compound & symmetry & case & functional & ΔEf [eV atom⁻¹] \\
\hline
monoclinic Sn4Ca2Se3S3 & P2/c & m/n superlattice, m = 2, n = 2 & HSE06 & -0.96 \\
monoclinic ZrCeSr2N4 & P2/c & m/n superlattice, m = 2, n = 2 & HSE06 & -1.39 \\
tetragonal SnHf2 & I4/mmm & - & r2SCAN & -0.33 \\
Ga2AlInO4 & R-3m & 1 + 1 superlattice & SevenNet-l3i5 (machine-learned potential) & -1.61 \\